According to ωB97M-V/SMD//B3LYP-D4, the Ge(GeH3)2F–H + HF reaction in water (Ge–H cleavage, germanium cluster model) (3 additional explicit water molecules, 1 M etchant, associative mechanism) (remark: this method missed its lab check; ωB97M-V's barriers for Ge and SiGe are far above those from measured etch rates) has a gas-phase electronic component of the free-energy barrier at 25 °C of 106.9 kJ/mol, a contribution of implicit solvation to the free energy of activation at 25 °C of -26.3 kJ/mol, a vibrational zero-point term in the activation Gibbs energy at T = 25 °C of -7.0 kJ/mol, a ΔH‡_thermal (25 °C, excl. ZPE) of 2.7 kJ/mol and an entropic contribution (−TΔS‡) to the Gibbs free energy of activation at 25 °C of 45.9 kJ/mol.

At the ωB97M-V/SMD//B3LYP-D4 level, the aqueous oxidation of the Si-Si bond of SiH3-SiH3 (a cluster model of silicon) by H2O2 with F⁻ (nonconcerted oxidation, 3 additional explicit H₂O, 1 M preformed etchant complex) (remark: this method missed its lab check) shows a gas-phase electronic component of the free-energy barrier at 25 °C of -0.7 kJ/mol, a contribution of implicit solvation to the free energy of activation at 25 °C of 62.1 kJ/mol, a vibrational zero-point term in the activation Gibbs energy at T = 25 °C of -5.5 kJ/mol, a ΔH‡_thermal (25 °C, excl. ZPE) of 0.9 kJ/mol and an entropic contribution (−TΔS‡) to the Gibbs free energy of activation at 25 °C of 44.6 kJ/mol.

According to ωB97M-V/SMD//B3LYP-D4, the aqueous cleavage of the Hf-O bond of Hf(OH)3-OHf(OH)3 (a cluster model of HfO2) by oxalic acid (microsolvated by 3 extra waters, 1 mol/L etchant, metal binds the entering ligand first) (remark: this method missed its lab check; rough, as its top isn't a saddle; the metal has fewer neighbors than in many solids, so may react far more easily than its film; the metal may hold too few waters; ωB97M-V's barriers on metals are below measured ones; forms with a further bridge, which can be much lower, were left out) has a gas-phase electronic component of the free-energy barrier at 25 °C of -3.3 kJ/mol, a contribution of implicit solvation to the free energy of activation at 25 °C of 79.1 kJ/mol, a vibrational zero-point term in the activation Gibbs energy at T = 25 °C of -5.4 kJ/mol, a ΔH‡_thermal (25 °C, excl. ZPE) of -1.0 kJ/mol and an entropic contribution (−TΔS‡) to the Gibbs free energy of activation at 25 °C of 1.4 kJ/mol.

At the ωB97M-V/SMD//B3LYP-D4 level, the cleavage of the Si-N bond in Si(NH2)2(OH)-NHSiH3 (Si3N4 cluster model) by aqueous HF in the presence of HCl (3 extra explicit H2O, [preassociated etchant] = 1 M, associative mechanism) (remark: this method missed its lab check; probably overstates the barrier, as another protonated group would leave first; ωB97M-V's Si-N barriers are far below those from measured etch rates) shows a gas-phase electronic component of the free-energy barrier at 25 °C of 55.9 kJ/mol, a contribution of implicit solvation to the free energy of activation at 25 °C of -14.8 kJ/mol, a vibrational zero-point term in the activation Gibbs energy at T = 25 °C of -5.5 kJ/mol, a ΔH‡_thermal (25 °C, excl. ZPE) of -8.0 kJ/mol and an entropic contribution (−TΔS‡) to the Gibbs free energy of activation at 25 °C of 17.6 kJ/mol.

At the ωB97M-V/SMD//B3LYP-D4 level, Si-Si bond oxidation by Cl2 in water (silicon cluster model Si(SiH3)F2-SiH3) (3 extra explicit H2O, [etchant] = 1 M, multistep oxidation pathway) (remark: this method missed its lab check) shows a gas-phase electronic component of the free-energy barrier at 25 °C of 30.9 kJ/mol, a contribution of implicit solvation to the free energy of activation at 25 °C of -35.5 kJ/mol, a vibrational zero-point term in the activation Gibbs energy at T = 25 °C of 8.6 kJ/mol, a ΔH‡_thermal (25 °C, excl. ZPE) of -5.7 kJ/mol and an entropic contribution (−TΔS‡) to the Gibbs free energy of activation at 25 °C of 66.3 kJ/mol.

At the ωB97M-V/SMD//B3LYP-D4 level, hydrolysis of the Si–N bond in the silicon nitride cluster model Si(NH2)3-NHSi(NH2)3 by water in aqueous solution (in neat water with 3 additional explicit waters, associative route) (remark: this method missed its lab check; ωB97M-V's Si-N barriers are far below those from measured etch rates) shows a gas-phase electronic component of the free-energy barrier at 25 °C of 5.8 kJ/mol, a contribution of implicit solvation to the free energy of activation at 25 °C of 7.5 kJ/mol, a vibrational zero-point term in the activation Gibbs energy at T = 25 °C of 10.5 kJ/mol, a ΔH‡_thermal (25 °C, excl. ZPE) of -3.8 kJ/mol and an entropic contribution (−TΔS‡) to the Gibbs free energy of activation at 25 °C of 52.0 kJ/mol.

At the ωB97M-V/SMD//B3LYP-D4 level, Si-N bond scission by aqueous HF in Si(OH)3-NH2 (a model cluster for Si3N4) (3 additional explicit water molecules, 1 M etchant, associative mechanism) (remark: this method missed its lab check; ωB97M-V's Si-N barriers are far below those from measured etch rates) shows a gas-phase electronic component of the free-energy barrier at 25 °C of 99.5 kJ/mol, a contribution of implicit solvation to the free energy of activation at 25 °C of -70.2 kJ/mol, a vibrational zero-point term in the activation Gibbs energy at T = 25 °C of -11.0 kJ/mol, a ΔH‡_thermal (25 °C, excl. ZPE) of 2.3 kJ/mol and an entropic contribution (−TΔS‡) to the Gibbs free energy of activation at 25 °C of -4.2 kJ/mol.

At the ωB97M-V/SMD//B3LYP-D4 level, the breaking of the silicon-silicon bond in SiH2F-SiH3 (a molecular model of silicon) by the HF2⁻ ion in water (3 additional explicit water molecules, 1 M etchant, associative mechanism) (remark: this method missed its lab check) shows a gas-phase electronic component of the free-energy barrier at 25 °C of -40.9 kJ/mol, a contribution of implicit solvation to the free energy of activation at 25 °C of 56.5 kJ/mol, a vibrational zero-point term in the activation Gibbs energy at T = 25 °C of 4.4 kJ/mol, a ΔH‡_thermal (25 °C, excl. ZPE) of 2.9 kJ/mol and an entropic contribution (−TΔS‡) to the Gibbs free energy of activation at 25 °C of 42.9 kJ/mol.

According to ωB97M-V/SMD//B3LYP-D4, the aqueous cleavage of the Si-N bond of Si(NHSiH3)2(NH2)-NH2 (a cluster model of silicon nitride) by water (helped by H3PO4) (3 further explicit waters, etchant at 1 mol/L, associative path) (remark: this method missed its lab check; ωB97M-V's Si-N barriers are far below those from measured etch rates) has a gas-phase electronic component of the free-energy barrier at 25 °C of 182.9 kJ/mol, a contribution of implicit solvation to the free energy of activation at 25 °C of -97.7 kJ/mol, a vibrational zero-point term in the activation Gibbs energy at T = 25 °C of -7.8 kJ/mol, a ΔH‡_thermal (25 °C, excl. ZPE) of 0.9 kJ/mol and an entropic contribution (−TΔS‡) to the Gibbs free energy of activation at 25 °C of -6.2 kJ/mol.

At the ωB97M-V/SMD//B3LYP-D4 level, Sn(OH)3–OSn(OH)3 + H3O⁺(aq) (Sn–O acid hydrolysis, SnO2 cluster model) (no further explicit waters, etchant at 1 mol/L, hydrolysis) (remark: this method missed its lab check; the metal has fewer neighbors than in many solids, so may react far more easily than its film; the metal may hold too few waters; with so few waters the separated reactants lie too high, so the etchant seems too reactive; ωB97M-V's barriers on metals are below measured ones; forms with a further bridge, which can be much lower, were left out) shows a gas-phase electronic component of the free-energy barrier at 25 °C of 73.0 kJ/mol, a contribution of implicit solvation to the free energy of activation at 25 °C of -18.0 kJ/mol, a vibrational zero-point term in the activation Gibbs energy at T = 25 °C of -6.0 kJ/mol, a ΔH‡_thermal (25 °C, excl. ZPE) of -2.3 kJ/mol and an entropic contribution (−TΔS‡) to the Gibbs free energy of activation at 25 °C of 4.0 kJ/mol.

At the ωB97M-V/SMD//B3LYP-D4 level, aqueous-phase scission of the silicon–oxygen bond in Si(OH)3-OSi(OH)3 (a molecular model for SiO2) by the F⁻ ion (6 additional explicit water molecules, 1 M etchant, associative mechanism) (remark: this method missed its lab check) shows a gas-phase electronic component of the free-energy barrier at 25 °C of 53.6 kJ/mol, a contribution of implicit solvation to the free energy of activation at 25 °C of 3.9 kJ/mol, a vibrational zero-point term in the activation Gibbs energy at T = 25 °C of -0.8 kJ/mol, a ΔH‡_thermal (25 °C, excl. ZPE) of 1.6 kJ/mol and an entropic contribution (−TΔS‡) to the Gibbs free energy of activation at 25 °C of -4.3 kJ/mol.

According to ωB97M-V/SMD//B3LYP-D4, OH⁻-mediated Sc–O bond scission in the Sc2O3 model cluster ScF2(H2O)-OSc(OH)2(H2O) in water (hydrolytic pathway, 1 M etchant, 3 added explicit waters) (remark: this method missed its lab check; the metal has fewer neighbors than in many solids, so may react far more easily than its film; the metal may hold too few waters; ωB97M-V's barriers on metals are below measured ones; forms with a further bridge, which can be much lower, were left out) has a gas-phase electronic component of the free-energy barrier at 25 °C of 29.6 kJ/mol, a contribution of implicit solvation to the free energy of activation at 25 °C of 16.9 kJ/mol, a vibrational zero-point term in the activation Gibbs energy at T = 25 °C of 3.9 kJ/mol, a ΔH‡_thermal (25 °C, excl. ZPE) of -4.9 kJ/mol and an entropic contribution (−TΔS‡) to the Gibbs free energy of activation at 25 °C of 9.6 kJ/mol.